Calculated properties

According to harmonic transition-state theory on r²SCAN+rVV10//rev-vdW-DF2, the reaction Mo(CH2CHCH2)Cp(CO)2* → Mo(CH2CHCH)Cp(CO)2* + H* on Mo(110) precovered with 4.6 O per nm² (1.75 nm² of surface per periodic cell) (remark: the same calculation in rev-vdW-DF2 missed its lab check on clean surfaces' barriers; may be too fast, as any rise to the separated fragments isn't counted) has a log10 of the forward rate constant in s⁻¹ (200 °C) of 9.4, a log10 of the forward rate constant in s⁻¹ (300 °C) of 10.0 and a log10 of the forward rate constant in s⁻¹ (400 °C) of 10.5.
According to harmonic transition-state theory on RPBE//rev-vdW-DF2, the H-transfer step from adsorbed CHCHO to the Rh(100) surface, CHCHO* → CHCO* + H* has a log10 of the forward rate constant in s⁻¹ (200 °C) of 8.5, a log10 of the forward rate constant in s⁻¹ (300 °C) of 9.3, a log10 of the forward rate constant in s⁻¹ (400 °C) of 9.9 and a log10 of the backward rate constant in s⁻¹ (300 °C, per site at unit coverages) of 4.4.
At the harmonic transition-state theory on rev-vdW-DF2 level, the reaction H2O* → OH* + H* on Ir(211) precovered with 1.6 acac per nm² (1.82 nm² cell, acac: acetylacetonate) (remark: this method missed its lab check on clean surfaces' barriers; the layer rearranges into a lower form than its reference; the layer has a lower arrangement that the search missed; counts from the reactant's rearranged layer; the top may be too high, as its layer is in a higher form than the reactant's; the search may have missed a lower arrangement of the layer) shows a log10 of the forward rate constant in s⁻¹ (200 °C) of 6.7, a log10 of the forward rate constant in s⁻¹ (300 °C) of 7.8 and a log10 of the forward rate constant in s⁻¹ (400 °C) of 8.6.
According to harmonic transition-state theory on rev-vdW-DF2, CH₃CH₂I* → C₂H₅* + I* on Ru(0001) with 3.1 Me-amd per nm² (1.59 nm² cell, Me-amd: N,N'-dimethylacetamidinate) (remark: this method missed its lab check on clean surfaces' barriers) has a log10 of the forward rate constant in s⁻¹ (200 °C) of 9.5, a log10 of the forward rate constant in s⁻¹ (300 °C) of 10.0, a log10 of the forward rate constant in s⁻¹ (400 °C) of 10.4 and a log10 of the backward rate constant in s⁻¹ (300 °C, per site at unit coverages) of 0.6.